Relaxed structures from a DFT study of Mg at the Σ5 (310)[001] symmetric tilt grain boundary in fcc Rh

They can include metastable forms and reference structures, such as a clean host or a free molecule. Learned potentials proposed many of the starting structures, and made any amorphous part.

A periodic cell (MgRh151), relaxed in r2SCAN with the first 24 atoms held:
152
Lattice="7.6012 6.0093 0 -7.6012 6.0093 0 0 0 23.541" pbc="T T T"
Rh -1.9 2.79 0.584
Rh 1.9 2.79 0.584
Rh -1.9 8.799 0.584
Rh 1.9 8.799 0.584
Rh 0 0.885 0.99
Rh -3.801 6.894 0.99
Rh 0 6.894 0.99
Rh 3.801 6.894 0.99
Rh -5.701 5.105 1.767
Rh -1.9 5.105 1.767
Rh 1.9 5.105 1.767
Rh 5.701 5.105 1.767
Rh -1.9 2.1 21.774
Rh 1.9 2.1 21.774
Rh -1.9 8.109 21.774
Rh 1.9 8.109 21.774
Rh -3.8 3.89 22.551
Rh 0 3.889 22.551
Rh 3.8 3.89 22.551
Rh 0 9.899 22.551
Rh -5.701 5.795 22.957
Rh -1.9 5.795 22.957
Rh 1.9 5.794 22.957
Rh 5.701 5.795 22.957
Rh -3.8 3.291 2.266
Rh 0 3.292 2.262
Rh 3.801 3.292 2.265
Rh 0 9.302 2.262
Rh -5.697 7.504 2.851
Rh -1.901 7.504 2.851
Rh 1.901 7.503 2.852
Rh 5.703 7.504 2.851
Rh -3.801 5.683 3.482
Rh -0.002 5.684 3.481
Rh 3.8 5.684 3.486
Rh 0.001 11.693 3.48
Rh -1.899 3.877 4.107
Rh 1.9 3.877 4.107
Rh -1.901 9.886 4.108
Rh 1.898 9.886 4.106
Rh 0.005 2.079 4.68
Rh -3.801 8.085 4.687
Rh -0.005 8.089 4.681
Rh 3.8 8.087 4.68
Rh -5.7 6.293 5.262
Rh -1.903 6.294 5.262
Rh 1.893 6.296 5.261
Rh 5.707 6.296 5.26
Rh -3.802 4.48 5.881
Rh 0.002 4.477 5.882
Rh 3.799 4.483 5.873
Rh -0.005 10.487 5.882
Rh -1.901 2.666 6.495
Rh 1.906 2.666 6.509
Rh -1.911 8.676 6.51
Rh 1.897 8.676 6.495
Rh -0.005 0.874 7.071
Rh -3.804 6.889 7.099
Rh 0 6.883 7.07
Rh 3.797 6.882 7.081
Rh 5.687 5.08 7.649
Rh -5.701 5.085 7.652
Rh -1.906 5.085 7.652
Rh 1.907 5.079 7.65
Rh -3.803 3.255 8.271
Rh -0.001 3.273 8.275
Rh 3.798 3.27 8.328
Rh -0.005 9.282 8.276
Rh -5.698 7.459 8.925
Rh -1.91 7.459 8.927
Rh 1.898 7.458 8.909
Rh 5.696 7.458 8.908
Rh -3.804 5.643 9.49
Rh -0.002 5.682 9.47
Rh 3.798 5.658 9.513
Rh -0.004 11.69 9.47
Rh -1.904 3.847 9.974
Rh 1.866 3.87 9.996
Rh -1.872 9.88 9.996
Rh 1.899 9.856 9.975
Rh 0.007 2.073 10.78
Rh -0.009 8.082 10.781
Rh 3.799 8.089 10.796
Mg -3.805 8.017 11.045
Rh -5.753 6.125 11.182
Rh -1.855 6.125 11.181
Rh 1.882 6.19 11.19
Rh 5.714 6.191 11.189
Rh -1.898 3.256 12.348
Rh 1.891 9.265 12.348
Rh 1.821 3.298 12.362
Rh -1.83 9.306 12.362
Rh -3.807 5.165 12.755
Rh -0.014 5.174 12.822
Rh 3.795 5.152 12.763
Rh 0.003 11.185 12.821
Rh 1.896 6.949 13.534
Rh 5.696 6.949 13.534
Rh -5.706 6.958 13.511
Rh -1.904 6.958 13.511
Rh -3.804 8.769 13.999
Rh 3.797 8.754 14.034
Rh -0.021 2.743 14.062
Rh 0.013 8.753 14.063
Rh -5.695 4.546 14.628
Rh -1.915 4.546 14.628
Rh 1.899 4.545 14.641
Rh 5.694 4.545 14.641
Rh -3.803 6.363 15.24
Rh 0 0.347 15.26
Rh -0.006 6.356 15.26
Rh 3.798 6.352 15.255
Rh -1.907 2.146 15.886
Rh 1.906 2.148 15.873
Rh -1.908 8.158 15.873
Rh 1.903 8.156 15.886
Rh -3.803 3.938 16.459
Rh -0.003 3.941 16.462
Rh 3.798 3.942 16.462
Rh 0 9.95 16.463
Rh -5.7 5.732 17.032
Rh -1.908 5.731 17.033
Rh 1.896 5.731 17.042
Rh 5.7 5.731 17.042
Rh 0.001 1.527 17.658
Rh -3.803 7.536 17.653
Rh -0.005 7.536 17.658
Rh 3.798 7.534 17.661
Rh -1.901 3.332 18.281
Rh 1.899 3.331 18.278
Rh -1.901 9.341 18.278
Rh 1.899 9.341 18.282
Rh -3.803 5.119 18.856
Rh -0.005 5.12 18.858
Rh 3.798 5.121 18.858
Rh -0.001 11.129 18.858
Rh -5.703 6.912 19.43
Rh -1.905 6.912 19.43
Rh 1.894 6.912 19.433
Rh 5.7 6.913 19.433
Rh -0.002 2.706 20.062
Rh -3.802 8.714 20.059
Rh -0.002 8.715 20.063
Rh 3.799 8.715 20.062
Rh -5.701 4.516 20.689
Rh -1.901 4.516 20.689
Rh 1.9 4.515 20.688
Rh 5.701 4.516 20.688
Rh 0 0.302 21.276
Rh -3.801 6.311 21.274
Rh -0.001 6.311 21.276
Rh 3.8 6.309 21.273

A periodic cell (MgRh151), relaxed in r2SCAN with the first 24 atoms held:
152
Lattice="7.6012 6.0093 0 -7.6012 6.0093 0 0 0 23.541" pbc="T T T"
Rh -1.9 2.79 0.584
Rh 1.9 2.79 0.584
Rh -1.9 8.799 0.584
Rh 1.9 8.799 0.584
Rh 0 0.885 0.99
Rh -3.801 6.894 0.99
Rh 0 6.894 0.99
Rh 3.801 6.894 0.99
Rh -5.701 5.105 1.767
Rh -1.9 5.105 1.767
Rh 1.9 5.105 1.767
Rh 5.701 5.105 1.767
Rh -1.9 2.1 21.774
Rh 1.9 2.1 21.774
Rh -1.9 8.109 21.774
Rh 1.9 8.109 21.774
Rh -3.8 3.89 22.551
Rh 0 3.889 22.551
Rh 3.8 3.89 22.551
Rh 0 9.899 22.551
Rh -5.701 5.795 22.957
Rh -1.9 5.795 22.957
Rh 1.9 5.794 22.957
Rh 5.701 5.795 22.957
Rh -3.8 3.296 2.265
Rh 0.001 3.301 2.261
Rh 3.801 3.295 2.269
Rh -0.001 9.311 2.261
Rh -1.889 1.504 2.858
Rh -5.698 7.51 2.856
Rh -1.899 7.51 2.855
Rh 1.892 7.513 2.858
Rh -3.801 5.692 3.484
Rh 0.001 5.691 3.485
Rh 3.8 5.706 3.466
Rh -0.002 11.7 3.484
Rh -1.9 3.888 4.108
Rh 1.901 3.89 4.112
Rh -1.902 9.899 4.113
Rh 1.9 9.898 4.108
Rh -0.004 2.091 4.677
Rh -3.8 8.104 4.702
Rh 0.005 8.102 4.676
Rh 3.801 8.101 4.689
Rh -5.698 6.309 5.264
Rh -1.905 6.308 5.264
Rh 1.899 6.308 5.263
Rh 5.7 6.308 5.263
Rh -3.802 4.484 5.882
Rh -0.002 4.504 5.887
Rh 3.799 4.503 5.877
Rh 0 10.512 5.887
Rh -1.9 2.685 6.508
Rh 1.889 2.684 6.498
Rh -1.891 8.693 6.499
Rh 1.895 8.695 6.508
Rh 0.01 0.905 7.082
Rh -3.804 6.896 7.084
Rh -0.016 6.914 7.081
Rh 3.797 6.889 7.089
Rh -5.704 5.11 7.66
Rh -1.902 5.111 7.66
Rh 1.901 5.114 7.656
Rh 5.695 5.112 7.656
Rh -3.802 3.304 8.29
Rh 0.015 3.304 8.287
Rh -0.018 9.312 8.287
Mg 3.797 3.275 8.359
Rh -5.718 7.494 8.939
Rh -1.89 7.495 8.938
Rh 1.897 7.497 8.918
Rh 5.7 7.497 8.918
Rh -3.803 5.723 9.504
Rh 0.013 5.696 9.505
Rh 3.798 5.731 9.51
Rh -0.016 11.705 9.505
Rh -1.898 3.893 9.994
Rh 1.851 3.908 10.022
Rh -1.857 9.916 10.021
Rh 1.895 9.902 9.993
Rh -0.006 2.102 10.804
Rh 0.004 8.112 10.8
Rh 3.801 8.139 10.809
Rh -3.801 8.072 10.852
Rh -5.721 6.193 11.192
Rh -1.885 6.193 11.192
Rh 1.905 6.221 11.191
Rh 5.692 6.22 11.19
Rh -1.902 3.239 12.357
Rh 1.898 3.23 12.362
Rh -1.902 9.238 12.362
Rh 1.897 9.247 12.357
Rh -3.806 5.131 12.765
Rh 0.002 5.132 12.772
Rh 3.795 5.129 12.764
Rh -0.014 11.141 12.771
Rh -5.705 6.922 13.535
Rh -1.904 6.922 13.535
Rh 1.898 6.926 13.538
Rh 5.694 6.927 13.537
Rh -0.004 2.718 14.04
Rh -3.804 8.725 14.038
Rh -0.002 8.727 14.041
Rh 3.798 8.731 14.041
Rh -5.707 4.515 14.628
Rh -1.902 4.515 14.629
Rh 1.9 4.516 14.628
Rh 5.694 4.516 14.627
Rh -0.003 0.32 15.254
Rh -3.803 6.328 15.253
Rh -0.002 6.329 15.255
Rh 3.799 6.329 15.255
Rh -1.901 2.124 15.883
Rh 1.9 2.123 15.882
Rh -1.901 8.133 15.882
Rh 1.9 8.134 15.883
Rh -3.802 3.919 16.459
Rh -0.001 3.918 16.459
Rh 3.799 3.917 16.46
Rh -0.002 9.927 16.459
Rh -5.704 5.709 17.035
Rh -1.903 5.709 17.036
Rh 1.898 5.709 17.035
Rh 5.698 5.709 17.035
Rh -0.002 1.508 17.657
Rh -3.802 7.517 17.657
Rh -0.002 7.517 17.657
Rh 3.799 7.518 17.657
Rh -1.901 3.317 18.28
Rh 1.899 3.316 18.28
Rh -1.901 9.326 18.28
Rh 1.9 9.326 18.28
Rh -3.803 5.107 18.856
Rh -0.002 5.107 18.857
Rh 3.798 5.107 18.856
Rh -0.002 11.116 18.857
Rh -5.704 6.902 19.431
Rh -1.904 6.901 19.431
Rh 1.897 6.901 19.431
Rh 5.698 6.901 19.431
Rh -0.002 2.696 20.06
Rh -3.802 8.706 20.06
Rh -0.001 8.706 20.06
Rh 3.799 8.705 20.059
Rh -5.701 4.51 20.689
Rh -1.901 4.51 20.689
Rh 1.9 4.51 20.688
Rh 5.701 4.511 20.688
Rh 0 0.296 21.274
Rh -3.801 6.306 21.274
Rh 0 6.306 21.275
Rh 3.8 6.305 21.273

A periodic cell (MgRh151), relaxed in r2SCAN with the first 24 atoms held:
152
Lattice="7.6012 6.0093 0 -7.6012 6.0093 0 0 0 23.541" pbc="T T T"
Rh -1.9 2.79 0.584
Rh 1.9 2.79 0.584
Rh -1.9 8.799 0.584
Rh 1.9 8.799 0.584
Rh 0 0.885 0.99
Rh -3.801 6.894 0.99
Rh 0 6.894 0.99
Rh 3.801 6.894 0.99
Rh -5.701 5.105 1.767
Rh -1.9 5.105 1.767
Rh 1.9 5.105 1.767
Rh 5.701 5.105 1.767
Rh -1.9 2.1 21.774
Rh 1.9 2.1 21.774
Rh -1.9 8.109 21.774
Rh 1.9 8.109 21.774
Rh -3.8 3.89 22.551
Rh 0 3.889 22.551
Rh 3.8 3.89 22.551
Rh 0 9.899 22.551
Rh -5.701 5.795 22.957
Rh -1.9 5.795 22.957
Rh 1.9 5.794 22.957
Rh 5.701 5.795 22.957
Rh -3.801 3.296 2.274
Rh 0.001 3.299 2.265
Rh 3.8 3.299 2.266
Rh -0.001 9.308 2.264
Rh -1.898 1.504 2.851
Rh 1.9 1.504 2.852
Rh -1.899 7.514 2.853
Rh 1.9 7.513 2.851
Rh -3.803 5.697 3.479
Rh 0.001 5.7 3.478
Rh 3.8 5.696 3.484
Rh -0.003 11.709 3.479
Rh -1.894 3.896 4.112
Rh 1.901 3.892 4.111
Rh -1.903 9.903 4.112
Rh 1.893 9.905 4.113
Rh -0.002 2.095 4.688
Rh -3.8 8.105 4.685
Rh 0.001 8.105 4.688
Rh 3.8 8.114 4.667
Rh -5.703 6.316 5.259
Rh -1.901 6.315 5.258
Rh 1.902 6.316 5.265
Rh 5.697 6.316 5.266
Rh -3.803 4.506 5.887
Rh -0.008 4.506 5.876
Rh 3.799 4.508 5.9
Rh 0.004 10.516 5.875
Rh -1.908 2.691 6.504
Rh 1.903 2.696 6.505
Rh -1.909 8.705 6.505
Rh 1.902 8.7 6.505
Rh -0.004 0.907 7.082
Rh -3.805 6.901 7.076
Rh -0.004 6.917 7.082
Rh 3.797 6.913 7.087
Rh -5.703 5.11 7.655
Rh -1.906 5.11 7.654
Rh 1.891 5.113 7.654
Rh 5.703 5.113 7.655
Rh -3.804 3.294 8.298
Rh 0 3.319 8.275
Rh 3.797 3.304 8.301
Rh -0.008 9.328 8.275
Rh 1.897 1.501 8.911
Rh -1.908 7.51 8.912
Rh 1.895 7.51 8.919
Rh 5.697 7.51 8.919
Rh -3.804 5.714 9.498
Rh 0 5.718 9.497
Rh -0.007 11.726 9.498
Mg 3.795 5.69 9.59
Rh -1.902 3.907 10.006
Rh 1.842 3.902 10.008
Rh -1.851 9.912 10.008
Rh 1.896 9.916 10.007
Rh -0.012 2.109 10.775
Rh 0.007 8.118 10.774
Rh -3.803 8.152 10.764
Rh 3.797 8.166 10.823
Rh -5.703 6.227 11.184
Rh -1.905 6.227 11.185
Rh 1.842 6.231 11.201
Rh 5.749 6.23 11.2
Rh -1.891 3.213 12.361
Rh 1.894 3.219 12.361
Rh -1.901 9.228 12.361
Rh 1.885 9.222 12.361
Rh 3.794 5.128 12.749
Rh -3.807 5.12 12.756
Rh -0.019 5.104 12.774
Rh 0.007 11.114 12.774
Rh -5.704 6.909 13.539
Rh -1.907 6.908 13.539
Rh 1.903 6.904 13.551
Rh 5.688 6.903 13.55
Rh -0.003 2.703 14.044
Rh -3.804 8.719 14.039
Rh -0.005 8.712 14.044
Rh 3.797 8.712 14.033
Rh -1.909 4.501 14.629
Rh 1.896 4.5 14.63
Rh -1.905 10.509 14.631
Rh 1.9 10.51 14.629
Rh -0.002 0.307 15.256
Rh -3.804 6.317 15.255
Rh -0.003 6.317 15.256
Rh 3.797 6.314 15.259
Rh -1.902 2.114 15.886
Rh 1.901 2.111 15.884
Rh -1.903 8.12 15.884
Rh 1.899 8.124 15.887
Rh -3.803 3.907 16.459
Rh -0.003 3.908 16.46
Rh 3.798 3.908 16.46
Rh -0.001 9.917 16.461
Rh -5.704 5.699 17.037
Rh -1.904 5.699 17.036
Rh 1.896 5.7 17.038
Rh 5.699 5.699 17.038
Rh -0.002 1.499 17.659
Rh -3.803 7.508 17.658
Rh -0.003 7.508 17.659
Rh 3.798 7.508 17.66
Rh -1.902 3.309 18.28
Rh 1.899 3.309 18.28
Rh -1.902 9.318 18.28
Rh 1.899 9.318 18.28
Rh -3.803 5.1 18.858
Rh -0.003 5.1 18.858
Rh 3.798 5.1 18.857
Rh -0.002 11.11 18.858
Rh -5.704 6.896 19.432
Rh -1.904 6.896 19.432
Rh 1.897 6.896 19.433
Rh 5.698 6.896 19.433
Rh -0.002 2.692 20.061
Rh -3.802 8.701 20.06
Rh -0.002 8.701 20.061
Rh 3.799 8.7 20.061
Rh -5.701 4.507 20.689
Rh -1.9 4.507 20.689
Rh 1.9 4.507 20.689
Rh 5.701 4.507 20.689
Rh 0 0.293 21.274
Rh -3.801 6.302 21.274
Rh -0.001 6.303 21.275
Rh 3.8 6.303 21.275

A periodic cell (MgRh151), relaxed in r2SCAN with the first 24 atoms held:
152
Lattice="7.6012 6.0093 0 -7.6012 6.0093 0 0 0 23.541" pbc="T T T"
Rh -1.9 2.79 0.584
Rh 1.9 2.79 0.584
Rh -1.9 8.799 0.584
Rh 1.9 8.799 0.584
Rh 0 0.885 0.99
Rh -3.801 6.894 0.99
Rh 0 6.894 0.99
Rh 3.801 6.894 0.99
Rh -5.701 5.105 1.767
Rh -1.9 5.105 1.767
Rh 1.9 5.105 1.767
Rh 5.701 5.105 1.767
Rh -1.9 2.1 21.774
Rh 1.9 2.1 21.774
Rh -1.9 8.109 21.774
Rh 1.9 8.109 21.774
Rh -3.8 3.89 22.551
Rh 0 3.889 22.551
Rh 3.8 3.89 22.551
Rh 0 9.899 22.551
Rh -5.701 5.795 22.957
Rh -1.9 5.795 22.957
Rh 1.9 5.794 22.957
Rh 5.701 5.795 22.957
Rh -3.8 3.299 2.267
Rh 0 3.301 2.267
Rh 3.8 3.302 2.263
Rh 0.001 9.31 2.264
Rh 1.903 1.505 2.849
Rh 1.9 7.514 2.85
Rh -1.899 1.504 2.852
Rh -1.899 7.511 2.854
Rh -3.801 5.697 3.484
Rh 0 5.698 3.485
Rh 3.796 5.7 3.482
Rh 0.003 11.71 3.482
Rh -1.901 3.894 4.113
Rh 1.902 3.889 4.111
Rh -1.901 9.913 4.097
Rh 1.898 9.897 4.11
Rh 0.001 2.098 4.684
Rh -3.801 8.106 4.687
Rh 0 8.105 4.687
Rh 3.801 8.107 4.684
Rh -5.71 6.312 5.251
Rh -1.901 6.319 5.275
Rh 1.91 6.313 5.251
Rh 5.7 6.32 5.267
Rh -3.801 4.505 5.886
Rh -0.003 4.506 5.886
Rh 3.798 4.504 5.887
Rh -0.001 10.515 5.887
Rh -1.903 2.684 6.504
Rh 1.899 2.702 6.509
Rh -1.902 8.712 6.476
Rh 1.897 8.711 6.509
Rh 0.002 0.905 7.086
Rh -3.816 6.908 7.078
Rh 0.01 6.908 7.078
Rh 3.791 6.914 7.088
Rh -5.692 5.128 7.659
Rh -1.904 5.108 7.659
Rh 1.886 5.128 7.658
Rh 5.699 5.105 7.665
Rh -3.807 3.317 8.29
Rh 0.001 3.317 8.29
Rh 3.8 3.323 8.29
Rh -0.004 9.332 8.289
Rh -5.685 7.509 8.919
Mg -1.903 7.521 8.897
Rh 1.877 7.509 8.919
Rh 5.697 7.511 8.917
Rh -3.804 5.707 9.53
Rh -0.002 5.707 9.529
Rh 3.798 5.718 9.5
Rh -0.001 11.729 9.501
Rh -1.903 3.917 10
Rh 1.913 3.907 10.012
Rh -1.903 9.938 10.017
Rh 1.884 9.916 10.011
Rh -0.001 2.126 10.777
Rh -3.816 8.137 10.812
Rh 0.009 8.139 10.808
Rh 3.799 8.135 10.778
Rh -5.716 6.227 11.193
Rh -1.903 6.216 11.199
Rh 1.91 6.228 11.192
Rh 5.699 6.238 11.194
Rh -1.904 3.218 12.354
Rh 1.891 3.224 12.363
Rh -1.903 9.225 12.358
Rh 1.902 9.231 12.362
Rh -3.82 5.113 12.762
Rh 0.007 5.114 12.763
Rh 3.797 5.122 12.76
Rh -0.01 11.131 12.759
Rh -5.708 6.913 13.544
Rh -1.904 6.906 13.544
Rh 1.898 6.913 13.544
Rh 5.697 6.915 13.544
Rh -0.007 2.708 14.045
Rh -3.804 8.715 14.041
Rh -0.003 8.715 14.042
Rh 3.8 8.718 14.045
Rh -1.904 4.503 14.625
Rh 1.898 4.505 14.631
Rh 5.697 4.503 14.623
Rh 1.894 10.514 14.63
Rh -0.004 0.311 15.257
Rh -3.803 6.318 15.255
Rh -0.003 6.318 15.255
Rh 3.799 6.32 15.257
Rh -1.901 2.116 15.888
Rh 1.9 2.114 15.885
Rh -1.902 8.124 15.883
Rh 1.9 8.124 15.886
Rh -3.802 3.911 16.46
Rh -0.002 3.911 16.461
Rh 3.799 3.911 16.458
Rh -0.001 9.92 16.458
Rh -5.705 5.702 17.037
Rh -1.903 5.702 17.036
Rh 1.898 5.702 17.037
Rh 5.698 5.7 17.036
Rh -0.002 1.501 17.659
Rh -3.803 7.511 17.658
Rh -0.002 7.511 17.658
Rh 3.799 7.511 17.66
Rh -1.902 3.312 18.282
Rh 1.899 3.311 18.28
Rh -1.902 9.32 18.279
Rh 1.9 9.32 18.281
Rh -3.803 5.103 18.857
Rh -0.002 5.102 18.857
Rh 3.799 5.102 18.857
Rh -0.002 11.111 18.857
Rh -5.705 6.898 19.432
Rh -1.904 6.897 19.432
Rh 1.897 6.897 19.433
Rh 5.698 6.897 19.432
Rh -0.001 2.694 20.061
Rh -3.803 8.702 20.06
Rh -0.001 8.702 20.06
Rh 3.799 8.703 20.061
Rh -5.701 4.508 20.69
Rh -1.9 4.508 20.689
Rh 1.9 4.508 20.689
Rh 5.701 4.508 20.689
Rh -0.001 0.295 21.274
Rh -3.801 6.304 21.275
Rh -0.001 6.304 21.275
Rh 3.8 6.304 21.275

A periodic cell (MgRh151), relaxed in r2SCAN with the first 24 atoms held:
152
Lattice="7.6012 6.0093 0 -7.6012 6.0093 0 0 0 23.541" pbc="T T T"
Rh -1.9 2.79 0.584
Rh 1.9 2.79 0.584
Rh -1.9 8.799 0.584
Rh 1.9 8.799 0.584
Rh 0 0.885 0.99
Rh -3.801 6.894 0.99
Rh 0 6.894 0.99
Rh 3.801 6.894 0.99
Rh -5.701 5.105 1.767
Rh -1.9 5.105 1.767
Rh 1.9 5.105 1.767
Rh 5.701 5.105 1.767
Rh -1.9 2.1 21.774
Rh 1.9 2.1 21.774
Rh -1.9 8.109 21.774
Rh 1.9 8.109 21.774
Rh -3.8 3.89 22.551
Rh 0 3.889 22.551
Rh 3.8 3.89 22.551
Rh 0 9.899 22.551
Rh -5.701 5.795 22.957
Rh -1.9 5.795 22.957
Rh 1.9 5.794 22.957
Rh 5.701 5.795 22.957
Rh -3.801 3.3 2.266
Rh 0 3.301 2.266
Rh 3.8 3.299 2.265
Rh 0.001 9.309 2.265
Rh -1.899 1.506 2.852
Rh 1.901 1.504 2.851
Rh -1.899 7.515 2.853
Rh 1.901 7.513 2.851
Rh -3.8 5.699 3.481
Rh -0.002 5.699 3.481
Rh 3.802 5.699 3.48
Rh -0.003 11.709 3.479
Rh -1.901 3.895 4.11
Rh 1.899 3.895 4.108
Rh -1.901 9.904 4.118
Rh 1.901 9.904 4.108
Rh 0 2.1 4.684
Rh -3.801 8.11 4.682
Rh 0 8.11 4.683
Rh 3.8 8.109 4.684
Rh -5.701 6.322 5.255
Rh -1.901 6.316 5.262
Rh 1.898 6.321 5.256
Rh 5.7 6.318 5.26
Rh -3.802 4.51 5.884
Rh -0.001 4.51 5.884
Rh 3.791 4.512 5.889
Rh 0.006 10.521 5.887
Rh -1.903 2.701 6.504
Rh 1.899 2.696 6.506
Rh -1.903 8.722 6.491
Rh 1.897 8.706 6.506
Rh -0.003 0.912 7.079
Rh -3.801 6.92 7.088
Rh -0.008 6.919 7.087
Rh 3.796 6.921 7.078
Rh -5.708 5.124 7.647
Rh 1.902 5.124 7.647
Rh -1.903 5.128 7.678
Rh 5.698 5.129 7.665
Rh -3.798 3.324 8.288
Rh -0.008 3.324 8.288
Rh 3.793 3.317 8.288
Rh 0.001 9.327 8.288
Rh 1.895 1.51 8.916
Rh -1.905 7.526 8.881
Rh 1.895 7.52 8.917
Rh 5.696 7.493 8.905
Rh -3.81 5.711 9.494
Rh 0.002 5.71 9.493
Rh 3.792 5.72 9.502
Rh 0.001 11.729 9.502
Rh -1.904 3.886 9.983
Rh 1.885 3.921 10.004
Rh -1.904 9.911 10.005
Rh 1.908 9.931 10.002
Rh 0 2.11 10.778
Rh 3.796 8.119 10.778
Rh -3.832 8.178 10.764
Rh 0.025 8.181 10.766
Rh -5.696 6.235 11.184
Mg -1.902 6.25 11.218
Rh 1.888 6.235 11.184
Rh 5.697 6.223 11.184
Rh -1.903 3.225 12.347
Rh 1.89 3.205 12.358
Rh -1.904 9.192 12.353
Rh 1.904 9.215 12.358
Rh 3.798 5.103 12.747
Rh -0.011 11.112 12.748
Rh -3.842 5.097 12.799
Rh 0.031 5.094 12.802
Rh -5.716 6.9 13.543
Rh 1.905 6.901 13.543
Rh 5.697 6.902 13.536
Rh -1.905 6.898 13.598
Rh -0.01 2.696 14.04
Rh -3.807 8.707 14.039
Rh 0 8.708 14.038
Rh 3.804 8.706 14.039
Rh -1.904 4.499 14.62
Rh 1.907 4.492 14.636
Rh -1.905 10.501 14.62
Rh 1.887 10.502 14.635
Rh -0.007 0.302 15.255
Rh -3.811 6.305 15.255
Rh 0.004 6.306 15.255
Rh 3.802 6.312 15.254
Rh -1.901 2.104 15.885
Rh 1.898 2.103 15.885
Rh -1.901 8.133 15.903
Rh 1.901 8.112 15.885
Rh -3.802 3.903 16.46
Rh -0.002 3.904 16.46
Rh 3.792 3.903 16.454
Rh 0.005 9.913 16.454
Rh -5.709 5.694 17.042
Rh -1.904 5.698 17.036
Rh 1.902 5.694 17.041
Rh 5.698 5.69 17.035
Rh -0.004 1.495 17.658
Rh -3.807 7.504 17.661
Rh 0.001 7.505 17.662
Rh 3.8 7.505 17.658
Rh -1.902 3.306 18.28
Rh 1.897 3.304 18.282
Rh -1.902 9.312 18.274
Rh 1.901 9.314 18.282
Rh -3.803 5.098 18.857
Rh -0.002 5.098 18.857
Rh 3.801 5.094 18.858
Rh -0.004 11.104 18.858
Rh -5.706 6.892 19.434
Rh -1.904 6.893 19.433
Rh 1.899 6.892 19.434
Rh 5.697 6.893 19.431
Rh -0.003 2.69 20.059
Rh -3.803 8.699 20.063
Rh -0.001 8.699 20.063
Rh 3.799 8.698 20.06
Rh -1.9 4.505 20.689
Rh 1.899 4.506 20.689
Rh -1.901 10.514 20.686
Rh 1.901 10.515 20.69
Rh -0.002 0.292 21.275
Rh -3.801 6.302 21.275
Rh 0 6.302 21.275
Rh 3.801 6.3 21.275
